Simulation summary

With PBEsol, we obtain for tetragonal Au<sub>2</sub>InZr<sub>3</sub> (P4/mmm) a c<sub>33</sub> of 194.5 GPa, a c<sub>44</sub> of 82.60 GPa, a free-carrier plasma energy averaged over all directions of 5.115 eV, an unscreened plasma energy in the basal plane of 5.510 eV, an intraband plasma energy for polarisation parallel to the c axis of 4.217 eV and an orientation-averaged ρλ product of 10.05 10⁻¹⁶ Ω m². Calculations on trigonal CN<sub>5</sub>NbTi<sub>5</sub> (P3m1) with PBEsol yield a c<sub>33</sub> of 523.0 GPa, a c<sub>44</sub> of 222.7 GPa, a polycrystalline Poisson's ratio ν (Hill average) of 0.232, a polycrystalline longitudinal elastic wave velocity v<sub>l</sub> of 9.684 km/s, an aggregate shear-wave velocity V<sub>S</sub> of 5.721 km/s and a Debye temperature Θ<sub>D</sub> from the average sound velocity of 888.0 K.